DFT results

Task: estimate the DFT-r2SCAN result for a SrPtAuAl5(100) slab in Imm2 (thickness t = 4.1 Å).
Answer: work function 3.7 eV

Q: What does DFT-r2SCAN give for a Ni2CuIn2(10-10) slab in P-3m1 (thickness t = 10.7 Å)?
A: The work function is 4.3 eV.

Q: What does r2SCAN+D3(BJ) give for a sheet of LuHCl in R-3m (3 layers) (remark: doubtful)?
A: The work function is 3.0 eV.

Q: What does DFT-HSE06 give for a BaInGe(11-20) slab in P3m1 (thickness t = 11.4 Å) (remark: doubtful)?
A: The work function is 3.5 eV.